formula  system  functional  remark  final-state energy with products adsorbed, relative to reactants at infinite separation [eV]
amorphous HfO₂ with 6.7 OH/nm²  reaction [C6H5FN]* + HfCl4 → Cl* + [C6H5FN]HfCl3 at a full inhibitor layer of FC6H4NH2 (bound by FC6H4NH2 + OH* → C6H5NF* + H2O; 3.3 per nm²), 1.19 nm² of surface per supercell  ωB97M-V//r2SCAN+rVV10  not checked against measurements; in the adsorbed product the ligand only bridges to the surface; one patch of a glass that a learned potential made  -0.69